low quartz (silicon dioxide), P(Si)-Sn(Si) associate, charge +1 by r²SCAN -> Bader charge on a single O atom at 3.1 Å from the defect centre -1.40 e, Bader charge on a single Si atom at 3.5 Å from the defect centre 3.24 e, Bader charge on a single Si atom at 3.6 Å from the defect centre 3.22 e, Bader charge on a single Si atom at 3.8 Å from the defect centre 3.23 e, Bader charge on a single Si atom at 4.0 Å from the defect centre 3.22 e, Bader charge on a single Si atom at 4.1 Å from the defect centre 3.23 e